Calculated properties

crystal, space group, case, functional, remark, result
β-MgMoO4, -, O monovacancy (V_O), "r2SCAN, against HSE06's band edges", -, "O vacancy's donor level below the conduction-band bottom 1.81 eV; defect's deepest level, from the nearer band edge 2.50 eV"
rhombohedral Y3ScO6, "R-3, no. 148", O monovacancy (V_O), "r2SCAN, against HSE06's band edges", -, "O vacancy's donor level below the conduction-band bottom 1.98 eV; defect's deepest level, from the nearer band edge 3.07 eV; defect's acceptor level, above the valence-band top 5.65 eV"
tetragonal Ag3BiO3, "I41, no. 80", O monovacancy (V_O), "r2SCAN, against HSE06's band edges", -, "O vacancy's donor level below the conduction-band bottom 1.54 eV; defect's deepest level, from the nearer band edge 1.08 eV; defect's acceptor level, above the valence-band top 2.10 eV"
NdLuO3, Pnma, O vacancy, "r2SCAN, against HSE06's band edges", 4f levels left out, "O vacancy's donor level below the conduction-band bottom 2.26 eV; defect's deepest level, from the nearer band edge 3.02 eV; defect's acceptor level, above the valence-band top 5.23 eV"